{"formula": "rhombohedral LaGdS2", "sg": "#166", "xc": "r2SCAN meta-GGA", "abs. cross section per particle volume (small sphere in water, 400–700 nm) [μm²/μm³]": 53, "abs. cross section per particle volume (small sphere in water, 700–1350 nm) [μm²/μm³]": 7.0}